First-principles data

We ran PBEsol ΔSCF on r2SCAN+rVV10 geometries on an F atom (bonded to N of the surface; accepting an H bond from O) of reacted F2 (split into HF (with H from the slab, with no bond to the surface) and F (on N)) on β-Si₃N₄(0001) surface with 6.0 OH and 6.0 NH groups per nm² (coverage 0.67 per nm²) (remark: not checked against measurements; the surface is metastable, as it has a lower form; other products may be lower; less sure, as electrons probably drifted into a level that the hole pulls down) and found that its chemical shift ΔEb of the fluorine 1s binding energy relative to fluorine bonded to fluorine in F₂ vapour is -5.03 eV.

We ran HSE on W substituting for Ga (W_Ga) in IGZO (InGaZnO₄) in P2/m (with its cations ordered, net spin 0 μB at charge +3 and 1 μB at charge +2) (remark: such values missed their lab check) and found that its E_rel (q = +3, from the q = +2 geometry) is 1.07 eV, its dimensionless Huang–Rhys coupling constant S for the defect relaxing in charge state +3 from its charge +2 geometry is 27, its ħΩ (charge +3, +3/+2 configuration coordinate) is 35 meV, its ħΩ (charge +2, +3/+2 configuration coordinate) is 34 meV and its full width at half maximum of the emission band at 0 K for hole capture at charge +2 is 0.49 eV.

We ran r2SCAN-D4/SMD//B3LYP-D4 with 12 explicit outer waters on the solution-phase equilibrium [Ni(H₃SiO₄)(H₂O)₅]⁺ ⇄ [Ni(H₃SiO₄)(OH)(H₂O)₄] + H⁺ (solvent: water) (ligand, in any protonation state: silicate) (remark: the same calculation in ωB97M-V/SMD missed its lab check; the method's mean absolute error on like measurements is 2.6 log units) and found that its negative base-10 logarithm of the acid dissociation constant at 25 °C is 6.6.

We ran r2SCAN+rVV10 on polar orthorhombic (Pca21) HfO2 with Pb on 9.38% of the cation sites and compensating vacancies on 4.69% of the O sites (stress-free, one quasi-random Hf29Pb3O61 cell, uniform polarization reversal with the polar and spacer layers swapping roles) (remark: not checked against measurements) and found that its polarization switching barrier is 68.5 meV per formula unit, its energy of the switched state referenced to the as-built state, dopants staying on the same sites is 53.3 meV per formula unit and its half of the polarisation reversal 2P_s along the c-axis is 43.1 μC/cm².